TiAu4Zn3 (space group P4/mmm)
functional: DFT-r2SCAN
unit-cell parameter a: 4.508 Å
length of lattice vector c: 6.299 Å

hexagonal RbTe (space group P$\bar{6}$2m)
functional: DFT-r2SCAN
unit-cell parameter a: 10.01 Å
length of lattice vector c: 6.679 Å

orthorhombic GeSi$_{7}$C$_{7}$Sn (space group Pmm2)
functional: DFT-r2SCAN
unit-cell parameter a: 3.136 Å
b: 6.622 Å
length of lattice vector c: 9.201 Å

rhombohedral AlBiO$_{3}$, bismuth-site phosphorus (PBi), substitution level 1/8
functional: DFT-r2SCAN
unit-cell parameter a: 5.363 Å
length of lattice vector c: 13.49 Å
average distance from the impurity site to the 6 nearest atoms: 2.238 Å
relative change in volume per atom: 1.027 %

orthorhombic CuPdLaCa (space group Amm2), lanthanum-site yttrium (YLa), substitution level 1/6
functional: DFT-r2SCAN
unit-cell parameter a: 4.400 Å
b: 4.015 Å
length of lattice vector c: 10.95 Å
average distance from the impurity site to the 7 nearest atoms: 3.023 Å
relative change in volume per atom: -1.325 %

orthorhombic Zn$_{4}$AuIr$_{2}$ (space group Cmmm), zinc-site gallium (GaZn) (11-fold site), substitution level 1/16
functional: DFT-r2SCAN
unit-cell parameter a: 5.894 Å
b: 8.563 Å
length of lattice vector c: 4.263 Å
average distance from the impurity site to the 11 nearest atoms: 2.779 Å
relative change in volume per atom: 0.211 %

half-Heusler PtTiGe (space group F$\bar{4}$3m), germanium-site ruthenium (RuGe), substitution level 1/8
functional: DFT-r2SCAN
unit-cell parameter a: 5.963 Å
average distance from the impurity site to the 4 nearest atoms: 2.623 Å
relative change in volume per atom: 0.665 %

tetragonal CoRh$_{8}$ (space group I4/mmm)
functional: DFT-r2SCAN
remark: not the ground state
unit-cell parameter a: 8.011 Å
length of lattice vector c: 3.781 Å
crystal density: 12.07 g/cm^3
mean NN distance: 2.646 Å
shortest interatomic contact: 2.637 Å